A15 Ta3Sb by AM05 -> electronic DOS in a window of about ±0.2 eV centered on the Fermi energy 0.404 states/eV per atom
Co1 Ga1 Hf1 Mg1 in F-43m, #216, on the lattice of MgHfRhGa by DFT-HSE06 -> electronic DOS in a window of about ±0.2 eV centered on the Fermi energy 0.240 states/eV per atom, electron spin polarization in an energy window around E_F -28.45 %, largest atomic spin magnetic moment 1.927 μB
La2HfN in Immm by DFT-r2SCAN -> electronic DOS in a window of about ±0.2 eV centered on the Fermi energy 0.719 states/eV per atom, average band velocity magnitude at E_F 3.429 10⁵ m/s
Pd1 Pt1 Ti6 in Pm-3, #200, +1.5% biaxial strain in the (110) plane by DFT-HSE06 -> electronic DOS in a window of about ±0.2 eV centered on the Fermi energy 0.826 states/eV per atom, total energy per atom referenced to zero strain 4.075 meV/atom, average in-plane stress (tensile positive) 2.639 GPa